In2GaBAs4 (space group I-4) (+2% biaxial strain in the (100) plane, other dimensions held) was studied in GGA-PBEsol, where its energy relative to the unstrained structure equals 8.380 meV per atom and its avg. in-plane stress (+ = tension) equals 3.052 GPa.
Within GGA-PBEsol, lithium hafnate (space group C2/m, No. 12) (+3% biaxial strain in (001), no Poisson relaxation) is found to have an energy relative to the unstrained structure of 19.25 meV per atom and an avg. in-plane stress (+ = tension) of 8.860 GPa.
selenium (space group Pm3̄m, No. 221) (+1.2% (001) biaxial strain) was studied in r2SCAN+D3(BJ) (remark: doubtful), where its energy relative to the unstrained structure equals 3.385 meV per atom.
Within PET-OMat-S (machine-learned potential), Fe2 Mn1 Ni9 (space group Cmmm, No. 65) (+1.5% (100) biaxial strain) is found to have an energy relative to the unstrained structure of 5.674 meV per atom and an avg. in-plane stress (+ = tension) of 5.345 GPa.
Cd1 O3 Zn2 (space group Imm2, No. 44) (-1.5% (001) biaxial strain) was studied in r²SCAN, where its energy relative to the unstrained structure equals 1.469 meV per atom and its avg. in-plane stress (+ = tension) equals -1.223 GPa.
Within MEAM (force field), iron (space group I4/mmm, No. 139) (+0.8% strain applied along the [100] axis) (remark: doubtful) is found to have an energy relative to the unstrained structure of 0.236 meV per atom and a uniaxial stress σ (positive in tension) of 0.748 GPa.
titanium dioxide (space group P6₂22, No. 180) (-1.5% (112̄0) biaxial strain) was studied in GGA-PBEsol, where its energy relative to the unstrained structure equals 2.586 meV per atom and its avg. in-plane stress (+ = tension) equals -1.270 GPa.
MoSiC2 (space group P63mc) (+2% biaxial strain in the (0001) plane) was studied in MACE-MPA-0 (machine-learned potential), where its energy relative to the unstrained structure equals 7.981 meV per atom and its avg. in-plane stress (+ = tension) equals 5.399 GPa.
Within MACE-MPA-0 (machine-learned potential), Co5 Fe1 Mn1 Pt1 (space group Pmmm, No. 47) (under uniaxial strain of +2% in the [010] direction, other dimensions fixed) is found to have an energy relative to the unstrained structure of 4.799 meV per atom and a uniaxial stress σ (positive in tension) of 6.129 GPa.
Ga3 N1 O3 (space group R3̄m, No. 166) (under uniaxial strain of +2% in the [112̄0] direction, other dimensions fixed) was studied in CHGNet 0.3.0 (machine-learned potential), where its energy relative to the unstrained structure equals 2.817 meV per atom and its uniaxial stress σ (positive in tension) equals 4.313 GPa.
Within rigid-ion Morse (force field), antifluorite lithium oxide (+3.6% biaxial strain in (110), no Poisson relaxation) is found to have an energy relative to the unstrained structure of 17.12 meV per atom and an avg. in-plane stress (+ = tension) of 8.369 GPa.
ordered InP₀.₂₅As₀.₇₅ (space group R3m, No. 160) (under uniaxial strain of +2.4% in the [112̄0] direction, other dimensions fixed) was studied in MACE-MPA-0 (machine-learned potential), where its energy relative to the unstrained structure equals 4.632 meV per atom and its uniaxial stress σ (positive in tension) equals 2.094 GPa.
Within r2SCAN+D4, lanthanum gallate (space group Imma, No. 74) (+1.5% biaxial strain in (010), no Poisson relaxation) is found to have an energy relative to the unstrained structure of 7.216 meV per atom and an avg. in-plane stress (+ = tension) of 6.325 GPa.
Ir3 O8 Ru1 (space group R3̄, No. 148) (-1.6% (0001) biaxial strain) was studied in GGA-PBE, where its energy relative to the unstrained structure equals 9.495 meV per atom and its avg. in-plane stress (+ = tension) equals -9.625 GPa.
silica (space group C2, No. 5) (-1% strain applied along the [010] axis) was studied in BKS (force field), where its energy relative to the unstrained structure equals 0.392 meV per atom and its uniaxial stress σ (positive in tension) equals -0.699 GPa.
Within PET-OMAD-S+D3(BJ) (machine-learned potential), rhombohedral tungsten disulfide (-3% (0001) biaxial strain) is found to have an energy relative to the unstrained structure of 32.97 meV per atom and an avg. in-plane stress (+ = tension) of -11.18 GPa.
MnVO4 (space group Cmmm) (+1% biaxial strain in the (001) plane) was studied in PET-OMat-S (machine-learned potential), where its energy relative to the unstrained structure equals 1.888 meV per atom and its avg. in-plane stress (+ = tension) equals 2.983 GPa.
Within MACE-MPA-0 (machine-learned potential), stannite Cu2MnSnS4 (space group I-42m) (+1% biaxial strain in the (110) plane) is found to have an energy relative to the unstrained structure of 1.344 meV per atom and an avg. in-plane stress (+ = tension) of 1.036 GPa.
Within PET-OMAD-S (machine-learned potential), Ba3 O9 Ti2 Zr1 (space group P4/mmm, No. 123) (-1.2% (001) biaxial strain) is found to have an energy relative to the unstrained structure of 4.201 meV per atom and an avg. in-plane stress (+ = tension) of -4.324 GPa.
Within PET-OMat-S (machine-learned potential), N5 Nb2 Ti2 Zr1 (space group R3m, No. 160) (+4.5% shear deformation between [0001] and [11̄00]) is found to have an energy relative to the unstrained structure of 11.46 meV per atom and a τ_shear of 7.729 GPa.
Within SevenNet-0+D3(BJ) (machine-learned potential), CaBaHfZrO6 (space group Pm) (+2% uniaxial strain along [100]) is found to have an energy relative to the unstrained structure of 2.805 meV per atom and a uniaxial stress σ (positive in tension) of 3.101 GPa.
Within GGA-PBE, Zn2SeTe (space group P3m1) (+1.5% biaxial strain in the (11-20) plane) is found to have an energy relative to the unstrained structure of 3.121 meV per atom and an avg. in-plane stress (+ = tension) of 1.352 GPa.
Within GFN1-xTB (tight binding), rocksalt lead selenide (+1% (001) biaxial strain) is found to have an energy relative to the unstrained structure of 4.587 meV per atom and an avg. in-plane stress (+ = tension) of 2.740 GPa.
Within PET-OMAD-S+D3(BJ) (machine-learned potential), zincblende indium phosphide (-0.5% (001) biaxial strain) is found to have an energy relative to the unstrained structure of 0.367 meV per atom and an avg. in-plane stress (+ = tension) of -0.455 GPa.